Calculated properties

Crystal, Case, Theory, Remark, Result
gaseous Ta(O)H, name: hydridooxotantalum, CCSD(T)//ωB97X-D3(BJ), not checked against measurements; a ground state's spin is unsure, IE_v 7.70 eV; adiabatic ionisation energy 7.64 eV
gaseous Au(PMe3), name: (trimethylphosphine)gold, B2GP-PLYP-D3(BJ)//ωB97X-D3(BJ), not checked against measurements, "IE_v 5.77 eV; adiabatic ionisation energy 5.55 eV; EA (adiabatic, anion made up of loosely associated fragments) 1.15 eV; vertical detachment energy of the anion (weakly bound fragments) 2.41 eV"
gaseous BH(OiPr), name: hydrido(isopropoxo)boron, CCSD(T)//ωB97X-D3(BJ), not checked against measurements, IE_v 7.63 eV; adiabatic ionisation energy 5.99 eV; electron affinity (adiabatic) 0.17 eV; vertical electron detachment energy of the anion 0.44 eV
gaseous WBr4, name: tungsten tetrabromide, PBE0-D3(BJ)//ωB97X-D3(BJ), not checked against measurements, IE_v 7.96 eV; adiabatic ionisation energy 7.78 eV; electron affinity (vertical) 1.76 eV; electron affinity (adiabatic) 2.27 eV; vertical electron detachment energy of the anion 2.78 eV
gaseous ReO2, name: rhenium dioxide, CCSD(T)//ωB97X-D3(BJ), -, IE_v 9.66 eV
gaseous Rh(O)H2, name: dihydridooxorhodium, ωB97M-V//ωB97X-D3(BJ), not checked against measurements, IE_v 9.48 eV; AIE (cation rearranges) 8.52 eV; electron affinity (vertical) 1.92 eV; electron affinity (adiabatic) 2.09 eV; vertical electron detachment energy of the anion 2.19 eV
gaseous RuOCl2, name: dichlorooxoruthenium, PBE0-D3(BJ)//ωB97X-D3(BJ), not checked against measurements; a ground state's spin is unsure, IE_v 9.83 eV; adiabatic ionisation energy 9.75 eV; electron affinity (vertical) 2.67 eV; electron affinity (adiabatic) 2.95 eV
gaseous Si(NEtMe)(OMe)3, name: (ethylmethylamino)trimethoxysilane, r2SCAN-D4//ωB97X-D3(BJ), not checked against measurements, IE_v 7.96 eV; adiabatic ionisation energy 7.31 eV
gaseous MoO2Cl, name: chlorodioxomolybdenum, PBE0-D3(BJ)//ωB97X-D3(BJ), not checked against measurements, IE_v 9.68 eV; adiabatic ionisation energy 9.35 eV; electron affinity (vertical) 2.08 eV
gaseous IF2, name: iodine difluoride, r2SCAN-D4//ωB97X-D3(BJ), not checked against measurements, IE_v 10.81 eV; adiabatic ionisation energy 10.03 eV; electron affinity (vertical) 3.23 eV; electron affinity (adiabatic) 3.85 eV; vertical electron detachment energy of the anion 3.89 eV
gaseous YCl2I, name: dichloroiodoyttrium, r2SCAN-D4//ωB97X-D3(BJ), not checked against measurements, IE_v 9.67 eV; adiabatic ionisation energy 9.33 eV; electron affinity (adiabatic) 1.71 eV
gaseous ScCl3(NCMe), name: (acetonitrile)trichloroscandium, B2GP-PLYP-D3(BJ)//ωB97X-D3(BJ), not checked against measurements, IE_v 10.46 eV; adiabatic ionisation energy 9.78 eV; electron affinity (vertical) 0.05 eV; electron affinity (adiabatic) 1.28 eV; vertical electron detachment energy of the anion 2.72 eV
gaseous WOS, name: oxosulfidotungsten, ωB97M-V//ωB97X-D3(BJ), not checked against measurements; a ground state's spin is unsure; spin-contaminated, IE_v 8.46 eV; adiabatic ionisation energy 8.39 eV; electron affinity (vertical) 2.24 eV; electron affinity (adiabatic) 2.36 eV
gaseous Si(nPr)Cl3, name: trichloro(propyl)silane, PBE0-D3(BJ)//ωB97X-D3(BJ), not checked against measurements, IE_v 10.62 eV; adiabatic ionisation energy 9.84 eV; vertical electron detachment energy of the anion 2.54 eV
gaseous ReBr4, name: rhenium tetrabromide, PBE0-D3(BJ)//ωB97X-D3(BJ), not checked against measurements, IE_v 8.22 eV; adiabatic ionisation energy 7.76 eV; electron affinity (vertical) 2.65 eV; electron affinity (adiabatic) 3.41 eV; vertical electron detachment energy of the anion 4.17 eV
gaseous Ta(NtBu)(NEt2)3, name: (tert-butylimido)tris(diethylamido)tantalum (TBTDET), r2SCAN-D4//ωB97X-D3(BJ), not checked against measurements, IE_v 6.58 eV; adiabatic ionisation energy 6.51 eV
gaseous CoBr3, name: cobalt tribromide, PBE0-D3(BJ)//ωB97X-D3(BJ), not checked against measurements, IE_v 10.11 eV; AIE (cation rearranges) 9.80 eV; electron affinity (adiabatic) 4.29 eV
gaseous B(NMe2), name: (dimethylamido)boron, B2GP-PLYP-D3(BJ)//ωB97X-D3(BJ), -, IE_v 8.33 eV
gaseous TiCpH, name: (cyclopentadienyl)hydridotitanium, CCSD(T)//ωB97X-D3(BJ), not checked against measurements, IE_v 6.70 eV; adiabatic ionisation energy 6.63 eV; electron affinity (vertical) 0.17 eV
gaseous IrOCl4, name: tetrachlorooxoiridium, B2GP-PLYP-D3(BJ)//ωB97X-D3(BJ), not checked against measurements; lacks the spin-orbit correction, IE_v 10.61 eV
gaseous CH2=NH, name: methanimine, PBE0-D3(BJ)//ωB97X-D3(BJ), -, IE_v 10.55 eV; adiabatic ionisation energy 9.70 eV
gaseous AlFI2, name: fluorodiiodoaluminium, r2SCAN-D4//ωB97X-D3(BJ), this method's mean absolute error is over its lab check's limit, IE_v 9.55 eV
gaseous HfCp(OH)2, name: (cyclopentadienyl)dihydroxohafnium, ωB97M-V//ωB97X-D3(BJ), not checked against measurements, IE_v 5.90 eV; adiabatic ionisation energy 5.81 eV; electron affinity (adiabatic) 0.06 eV; vertical electron detachment energy of the anion 0.61 eV
gaseous CrI3, name: chromium triiodide, ωB97M-V//ωB97X-D3(BJ), "not checked against measurements; includes a large, rough spin-orbit shift; spin-contaminated", IE_v 8.95 eV